With GGA-PBE, we obtain for a sheet of ordered AlSe0.5S0.5 an electron affinity of 4.00 eV.
Calculations on a sheet of VSeTe (-1% in-plane biaxial strain) with GGA-PBE yield an electron affinity of 5.04 eV.
With GGA-PBEsol, we obtain for a sheet of AsSbSeTe2 an electron affinity of 4.23 eV.
Calculations on a sheet of In3GaSe3S (+1.2% biaxial strain in its plane) with HSE06@PBE yield an electron affinity of 4.01 eV.
With GGA-PBE, we obtain for a sheet of germanium monosulfide (GeS) (+0.5% in-plane biaxial strain) an electron affinity of 3.33 eV.
Calculations on a sheet of SnPtS4 (+2% in-plane biaxial strain) with HSE06@PBE yield an electron affinity of 4.69 eV.
Calculations on a sheet of molybdenum ditelluride (MoTe2) with r²SCAN yield an electron affinity of 3.94 eV.
With PBE+D3(BJ), we obtain for a sheet of antimony(III) telluride (Sb2Te3) an electron affinity of 4.12 eV.